Ta₃GeSi₅ (C2) by PBEsol → a-axis length 4.791 angstrom, unit-cell parameter b 8.311 angstrom, length of lattice vector c 6.585 angstrom, volumetric mass density 9.575 g/cm3, ⟨dNN⟩ 2.565 angstrom, β angle of the conventional unit cell 90.09 degrees
TaW₃Si₈ (Cmmm) by PBEsol → a-axis length 4.553 angstrom, unit-cell parameter b 7.895 angstrom, length of lattice vector c 9.095 angstrom
CaF2-type nickel disilicide, In-for-Si substitution (In_Si), 1 out of 16 by PBE → a-axis length 5.497 angstrom, ⟨d⟩ from the doped site to its 4 NNs 2.493 angstrom, atomic volume change ΔΩ/Ω0 2.926 %
Li2RhGa (I-4m2), under -3% of biaxial strain in the (001) plane by PBEsol → a-axis length 4.057 angstrom, length of lattice vector c 6.180 angstrom
Ge₅Si₇ (Cm) by PBE → a-axis length 20.52 angstrom, unit-cell parameter b 3.955 angstrom, length of lattice vector c 6.840 angstrom
CuGaSSe (Cc) by PBEsol → a-axis length 7.676 angstrom, unit-cell parameter b 7.677 angstrom, length of lattice vector c 6.590 angstrom, volumetric mass density 5.115 g/cm3, ⟨dNN⟩ 2.303 angstrom, β angle of the conventional unit cell 125.2 degrees
Pb3Sn2S4Se (R3m) by PBE → a-axis length 4.232 angstrom, length of lattice vector c 51.91 angstrom, volumetric mass density 6.596 g/cm3, ⟨dNN⟩ 2.961 angstrom, minimum interatomic distance 2.913 angstrom
B2 ScCd (Pm-3m) by PBEsol → a-axis length 3.486 angstrom, volumetric mass density 6.168 g/cm3, ⟨dNN⟩ 3.019 angstrom, minimum interatomic distance 3.019 angstrom [experiment: a = 3.513 Å (CsCl type, 298 K)]
Ti₃Ta₂Si₃ (Ama2), Sc-for-Ta substitution (Sc_Ta) (15-fold site), 25% Sc substitution by r2SCAN → a-axis length 5.208 angstrom, unit-cell parameter b 7.561 angstrom, length of lattice vector c 12.97 angstrom, ⟨d⟩ from the doped site to its 15 NNs 3.058 angstrom, atomic volume change ΔΩ/Ω0 2.083 %
Fe₂TeO₆ (iron tellurate) (P4₂/mnm), Nb-for-Te substitution (Nb_Te), 1 out of 4 by PBE (remark: not the ground state) → a-axis length 4.660 angstrom, length of lattice vector c 8.921 angstrom, ⟨d⟩ from the doped site to its 6 NNs 2.010 angstrom, atomic volume change ΔΩ/Ω0 -1.155 %
ordered Ga₀.₂₅Sc₀.₇₅N (Pmm2), Cd-for-Ga substitution (Cd_Ga), 1 out of 4 by PBE → a-axis length 3.680 angstrom, unit-cell parameter b 4.513 angstrom, length of lattice vector c 6.382 angstrom, ⟨d⟩ from the doped site to its 5 NNs 2.333 angstrom, atomic volume change ΔΩ/Ω0 1.809 %
IrPt₂ (Immm) by PBE → a-axis length 2.801 angstrom, unit-cell parameter b 3.916 angstrom, length of lattice vector c 8.334 angstrom, volumetric mass density 21.16 g/cm3, ⟨dNN⟩ 2.757 angstrom, minimum interatomic distance 2.750 angstrom